Calculated properties

Crystal, Symmetry, Theory, Result
CuCrF6, "R-3, No. 148", r²SCANh, site magnetic moment (max.) 2.28 Bohr magnetons; saturation magnetic polarisation J_s 0.13 T
Na2TlGdCl6, "R-3, No. 148", r²SCAN+rVV10, E_f -2.13 eV/atom